DFT results

Ca₂Pd₃Sn₅ intermetallic [Cmc2₁, orthorhombic]
functional: r²SCAN
ΔH_f: -0.66 eV/atom

K4Np3VTe8 [R-3m]
functional: r2SCAN+rVV10
ΔH_f: -1.25 eV/atom

Zr4Ni3Cu [Pmm2]
functional: r²SCAN
ΔH_f: -0.37 eV/atom

BaCo₄Sn₆ intermetallic [I4̄2m, tetragonal]
functional: r²SCAN
ΔH_f: -0.05 eV/atom

copper cadmium bromide Cu₅CdBr₁₂ [C2/m, monoclinic]
functional: r2SCAN+U+rVV10
ΔH_f: -0.53 eV/atom

Cs6RuF12 [R-3]
functional: r²SCAN
ΔH_f: -2.48 eV/atom

Fe₂PSe₃ [Pm, monoclinic]
functional: r²SCAN
ΔH_f: -0.29 eV/atom

MnPd₅In₄ intermetallic [P4/mmm, tetragonal]
functional: r²SCAN
ΔH_f: -0.55 eV/atom

ytterbium mercury oxide YbHgO₂ [R3̄m, rhombohedral]
functional: r²SCAN
ΔH_f: -2.08 eV/atom

Fr2PuF6 [P-3m1]
functional: r²SCAN
ΔH_f: -3.52 eV/atom

MnNi₄Pd intermetallic [F4̄3m, cubic]
functional: r²SCAN
ΔH_f: -0.08 eV/atom

Li₃NbO₄ (trilithium niobate) [I4/mmm, tetragonal]
functional: r²SCAN
ΔH_f: -2.56 eV/atom

calcium magnesium palladium arsenide CaMg₂Pd₂As₂ [R3̄m, rhombohedral]
functional: r²SCAN
ΔH_f: -0.81 eV/atom

lanthanum platinum phosphide LaPt₃P [I4mm, tetragonal]
functional: r²SCAN
ΔH_f: -1.11 eV/atom

ZnNiF5 [C2/c]
functional: r2SCAN+U
ΔH_f: -2.14 eV/atom

iron nickel germanide FeNi₈Ge₂ [Immm, orthorhombic]
functional: r²SCAN
ΔH_f: -0.14 eV/atom

tavorite vanadium fluorophosphate
functional: r2SCAN+U
ΔH_f: -2.58 eV/atom

potassium cerium sulfide KCe₂S₆ [Immm, orthorhombic]
functional: r2SCAN+rVV10
ΔH_f: -1.72 eV/atom

SrGeN₂ [Pbca, orthorhombic]
functional: r²SCAN
ΔH_f: -0.70 eV/atom

BaCaTe2 [P63/mmc]
functional: r2SCAN+rVV10
ΔH_f: -1.97 eV/atom

Sr₃Ga₈ intermetallic [Immm, orthorhombic]
functional: r²SCAN
ΔH_f: -0.54 eV/atom

BaScIO₆ [P312, trigonal]
functional: r²SCAN
ΔH_f: -2.09 eV/atom

MgNb₂Ir₃ intermetallic [P4/mmm, tetragonal]
functional: r²SCAN
ΔH_f: -0.55 eV/atom

C14H12N2O4SZn [P-1]
functional: r2SCAN+rVV10
ΔH_f: -0.32 eV/atom